Simulation summary

Task: estimate the PET-OMat-S (machine-learned potential) result for tetragonal Ag$_{4}$CuAl$_{5}$ (space group P4/mmm).
Answer: K$_{0}$ 92 GPa

Q: What does r²SCAN give for tetragonal HfMgAl$_{2}$ (space group P4/mmm)?
A: The enthalpy of formation is -0.30 eV atom⁻¹.

Q: What does PBEsol+D3 give for monoclinic Be$_{2}$Zn$_{2}$TeSe$_{3}$ (space group C2)?
A: The effective mass of electrons is 0.18 m_0.

Q: What does r²SCAN give for Cd2Pb3S2Te3 (space group R3m)?
A: The density ρ is 5.847 g/cc, the mean distance to the closest neighbouring atom is 2.829 Å, the lattice parameter along the a axis is 4.436 Å, the unit-cell parameter c is 64.67 Å and the Pb-site bond length averaged over the 4 nearest neighbours is 3.082 Å.

Q: What does GGA-PBEsol give for trigonal ScCu$_{2}$GaO$_{4}$ (space group P$\bar{3}$m1)?
A: The lowest zone-centre optic mode frequency (negative when imaginary) is 42.94 cm-1, the average high-frequency dielectric constant is 6.064, the direction-averaged lattice contribution to the thermal conductivity at 300 K is 13.73 W m⁻¹ K⁻¹, the lattice contribution to the thermal conductivity normal to the c axis at 300 K is 11.14 W m⁻¹ K⁻¹, the lattice contribution to the c-axis thermal conductivity at 300 K is 18.90 W m⁻¹ K⁻¹ and the direction-averaged lattice contribution to the thermal conductivity at 300 K with every element isotopically pure is 13.92 W m⁻¹ K⁻¹.

Task: estimate the r²SCAN result for Ta4Si3Ge (space group C2/m).
Answer: density ρ 11.40 g/cc, mean distance to the closest neighbouring atom 2.578 Å, lattice parameter along the a axis 11.56 Å, b 7.605 Å, unit-cell parameter c 2.964 Å and lattice parameter β (conventional cell) 100.1 degrees

Task: estimate the LDA result for tetragonal Ga$_{2}$CS (space group I$\bar{4}$2d) (under biaxial strain of -2.4% in the (100) plane).
Answer: cell volume per atom 15.3 Å3/atom

Task: estimate the HSE result for monoclinic In$_{2}$Ga$_{2}$AsSbP$_{2}$ (space group Pm).
Answer: effective mass of electrons 0.08 m_0

Task: estimate the PET-MAD-S 1.6 (machine-learned potential) result for CuAgCl2 (space group P-4m2).
Answer: enthalpy of formation -0.57 eV atom⁻¹

Q: What does GGA-PBEsol give for HfZr3P4 (space group Pm-3m) (remark: without LO-TO splitting)?
A: The highest optical phonon frequency at Γ is 353 cm-1.

Q: What does r²SCAN give for tetragonal CaAg$_{2}$Cu$_{4}$ (space group I4/mmm)?
A: The electronic density of states near the Fermi level (within about 0.2 eV) is 0.325 states/eV per atom.

Q: What does MACE-MPA-0 (machine-learned potential) give for tetragonal AgCuIn$_{4}$ (space group P4/mmm)?
A: The cell volume per atom is 23.6 Å3/atom.

Q: What does HSE06+D3(BJ) give for rhombohedral YZnAsS (space group R$\bar{3}$m)?
A: The cell volume per atom is 20.9 Å3/atom.

Q: What does GGA-PBEsol give for cubic MnGa (space group P2$_{1}$3) (with the lattice vectors of MnSi)?
A: The lowest zone-centre optic mode frequency (negative when imaginary) is 112.2 cm-1.

Task: estimate the r²SCAN result for tetragonal NaIF (space group I4/mmm).
Answer: enthalpy of formation -1.78 eV atom⁻¹

Task: estimate the PET-OMat-S (machine-learned potential) result for tetragonal CaIr$_{2}$BP (space group I4mm).
Answer: cell volume per atom 15.6 Å3/atom

Q: What does GGA-PBEsol give for cubic Ca$_{4}$Sc$_{6}$O$_{13}$ (space group I$\bar{4}$3m)?
A: The effective mass of electrons is 0.56 m_0.

Task: estimate the DD-RSH-CAM result for ScAl3N4 (space group Pm).
Answer: calculated minimum direct energy gap 5.547 eV

Q: What does LDA give for rhombohedral BeZnTe$_{2}$ (space group R3m)?
A: The cell volume per atom is 24.0 Å3/atom.

Task: estimate the PET-MAD-S 1.6 (machine-learned potential) result for Sr2Au4ZnAgAl4 (space group C2/m) (remark: without LO-TO splitting).
Answer: highest optical phonon frequency at Γ 295 cm-1

Q: What does HSE12 give for tetragonal LiCuSc$_{2}$Se$_{4}$ (space group I$\bar{4}$2m)?
A: The cell volume per atom is 25.4 Å3/atom.

Task: estimate the r²SCAN result for B20 RuGe (space group P2$_{1}$3) ([110] axis strained uniaxially by +0.5%).
Answer: density ρ 10.07 g/cc, mean distance to the closest neighbouring atom 2.449 Å, shortest bond length from Ru to its first coordination sphere 2.446 Å, distance from Ru to its farthest first-shell neighbor 2.983 Å and average strain perpendicular to the loading direction -0.141 %

Task: estimate the GGA-PBEsol result for tetragonal Ca$_{4}$ZnIn (space group P4/mmm).
Answer: elastic modulus C$_{33}$ 34.13 GPa, elastic modulus C$_{44}$ 21.94 GPa, polarization-averaged intraband plasma energy 4.053 eV, intraband plasma energy for polarisation parallel to the basal plane 4.020 eV, Drude plasma energy ħω_p along the c axis 4.120 eV and product of resistivity and electron mean free path, averaged over directions 15.78 10⁻¹⁶ Ω m²

Task: estimate the HSE result for tetragonal Mg$_{2}$ScCu (space group P4mm) (remark: doubtful).
Answer: ⟨v$_{F}$⟩ 8.115 10⁵ m/s

Task: estimate the mBEEF result for tetragonal ScZrGa (space group P4/nmm).
Answer: enthalpy of formation -0.43 eV atom⁻¹

Q: What does WC give for orthorhombic Ta$_{5}$Fe (space group Cmmm)?
A: The electronic density of states near the Fermi level (within about 0.2 eV) is 0.816 states/eV per atom.

Q: What does LDA give for monoclinic Sn$_{2}$TaSe$_{4}$Te$_{2}$ (space group C2/m) (biaxially strained by +1% in the (001) plane, cell otherwise fixed)?
A: The calculated band gap is 0.00 eV.

Q: What does GGA-PBEsol give for monoclinic GdSiO (space group C2/m) ([11$\bar{2}$0] axis strained uniaxially by -1%)?
A: The cell volume per atom is 17.3 Å3/atom.

Task: estimate the HSEsol result for B20 NiSi (space group P213) (+1.2% uniaxial strain along [111]).
Answer: electronic density of states near the Fermi level (within about 0.2 eV) 0.240 states/eV per atom, strain energy 1.183 meV/atom and σ (uniaxial, tension positive) 2.635 GPa

Task: estimate the PET-OMat-S (machine-learned potential) result for tetragonal Mg$_{2}$AgAu$_{4}$ (space group I4/mmm).
Answer: elastic modulus C$_{44}$ 35.20 GPa, Poisson's ratio (Hill) 0.378, polycrystalline longitudinal sound velocity 3.244 km s⁻¹, aggregate shear-wave velocity V$_{S}$ 1.437 km s⁻¹ and Debye temperature from elastic constants 180.0 K

When SrHfO3 (cubic perovskite, Pm-3m) is measured, the band gap is 6.1 eV.
Q: What does r2SCAN-L give for SrHfO3 (space group Cmcm)?
A: The calculated band gap is 3.32 eV.

Q: What does GGA-PBEsol give for cubic Zr$_{6}$CuSn (space group Pm$\bar{3}$)?
A: The Poisson's ratio (Hill) is 0.280, the polycrystalline longitudinal sound velocity is 5.032 km s⁻¹, the aggregate shear-wave velocity V$_{S}$ is 2.782 km s⁻¹ and the Debye temperature from elastic constants is 337.5 K.